At the DFT-r2SCAN level, Sr2Cd2SbAsF2 (Pmma) shows a mass per unit volume of 5.85 g cm⁻³, an energy above the convex hull of competing phases of 36 meV atom⁻¹ and a cohesive energy of 3.62 eV/atom.

At the DFT-r2SCAN level, V2CrFe (Fm-3m) shows a mass per unit volume of 6.85 g cm⁻³, an energy above the convex hull of competing phases of 8 meV atom⁻¹, a cohesive energy of 4.44 eV/atom and an electronic DOS g(E_F) of 0.51 per eV per atom.

At the DFT-r2SCAN level, TiSi (Cmcm) shows a mass per unit volume of 4.27 g cm⁻³, an energy above the convex hull of competing phases of -41 meV atom⁻¹, a cohesive energy of 5.46 eV/atom and an electronic DOS g(E_F) of 0.31 per eV per atom. Experimentally, TiSi (orthorhombic, Pnma) has a density of 4.34 g/cm³ (printed as specific gravity).

At the DFT-PBEsol level, BBa₂FN₂ (R-3m, #166) shows a mass per unit volume of 4.54 g cm⁻³ and an energy above the convex hull of competing phases of 78 meV atom⁻¹.

According to DFT-r2SCAN, In₂MgN₄Sn (Pmn2₁, #31) has a mass per unit volume of 6.03 g cm⁻³, an energy above the convex hull of competing phases of 2 meV atom⁻¹ and a cohesive energy of 3.91 eV/atom.

At the DFT-r2SCAN level, As₄BeGe₂Zn (I-4, #82) shows a mass per unit volume of 5.10 g cm⁻³, an energy above the convex hull of competing phases of 9 meV atom⁻¹ and a cohesive energy of 3.29 eV/atom.

According to DFT-r2SCAN, Mg₂NSc₆ (Fm-3m, #225) has a mass per unit volume of 2.90 g cm⁻³, an energy above the convex hull of competing phases of 33 meV atom⁻¹, a cohesive energy of 4.07 eV/atom and an electronic DOS g(E_F) of 0.67 per eV per atom.

At the DFT-r2SCAN level, Ni₃Ta₂Zn (P6₃/mmc, #194) shows a mass per unit volume of 12.77 g cm⁻³, an energy above the convex hull of competing phases of 68 meV atom⁻¹, a cohesive energy of 5.44 eV/atom and an electronic DOS g(E_F) of 0.77 per eV per atom.

According to DFT-r2SCAN, BiInMgO₆Zn (R3, #146) has a mass per unit volume of 7.15 g cm⁻³, an energy above the convex hull of competing phases of 15 meV atom⁻¹ and a cohesive energy of 4.20 eV/atom.

According to DFT-r2SCAN, CoFe₃Si₈ (C2/m, #12) has a mass per unit volume of 5.05 g cm⁻³, an energy above the convex hull of competing phases of 40 meV atom⁻¹, a cohesive energy of 4.95 eV/atom and an electronic DOS g(E_F) of 0.19 per eV per atom.

According to DFT-r2SCAN, CrB-type SiZr has a mass per unit volume of 5.62 g cm⁻³, an energy above the convex hull of competing phases of -103 meV atom⁻¹, a cohesive energy of 6.16 eV/atom and an electronic DOS g(E_F) of 0.24 per eV per atom. Experimentally, SiZr (B27, Pnma) has a density of 5.69 g/cm³ (calculated from X-ray cell).

At the DFT-r2SCAN level, InLiO₄Zn₂ (R-3m, #166) shows a mass per unit volume of 5.77 g cm⁻³, an energy above the convex hull of competing phases of 30 meV atom⁻¹ and a cohesive energy of 4.05 eV/atom.

According to DFT-r2SCAN, Co₃Ni (Pmma, #51) has a mass per unit volume of 9.22 g cm⁻³, an energy above the convex hull of competing phases of 18 meV atom⁻¹, a cohesive energy of 4.71 eV/atom and an electronic DOS g(E_F) of 0.61 per eV per atom.

At the DFT-PBEsol level, DyScRu4Si2C2 (Amm2) shows a mass per unit volume of 8.05 g cm⁻³, an energy above the convex hull of competing phases of 42 meV atom⁻¹ and an electronic DOS g(E_F) of 0.48 per eV per atom.

According to DFT-r2SCAN, Ca₂HfO₆Zr (P4₂/n, #86) has a mass per unit volume of 5.71 g cm⁻³, an energy above the convex hull of competing phases of 30 meV atom⁻¹ and a cohesive energy of 6.92 eV/atom.

According to DFT-r2SCAN, D019 InTi₃ (P6₃/mmc, #194) has a mass per unit volume of 5.97 g cm⁻³, an energy above the convex hull of competing phases of 20 meV atom⁻¹, a cohesive energy of 4.29 eV/atom and an electronic DOS g(E_F) of 0.68 per eV per atom.